Calculated properties

Compound & Space group & Functional & Elastic stiffness coefficient c$_{44}$ [GPa] & Hill-averaged Poisson ratio & v$_{L}$ (polycrystal) [km/s] & Transverse acoustic velocity v$_{T}$ in polycrystalline form [km/s] & θ$_{D}$ from elastic constants [K] \\
\hline
Al$_{5}$CuTa$_{2}$ & P4/mmm, no. 123 & PET-OMAD-S (machine-learned potential) & 88.11 & 0.240 & 5.522 & 3.228 & 428.9 \\
Ti2BP & P63/mmc & PET-OMAD-S (machine-learned potential) & 149.9 & 0.234 & 8.264 & 4.871 & 681.8 \\